Simulation summary

At the rev-vdW-DF2 level, adsorbed Al(acac)(CH3)2 on molybdenum (111) (acac: acetylacetonate) shows a nearest-neighbour Al_ads–Mo_surf distance of 2.71 Å, a nearest-neighbour C_ads–Mo_surf distance of 2.20 Å, a nearest-neighbour O_ads–Mo_surf distance of 2.11 Å, a d(Al–C) in the adsorbate of 2.17 Å, a longest C–C bond in the adsorbed species of 1.51 Å and a d_max(C-O) within the adsorbate of 1.43 Å.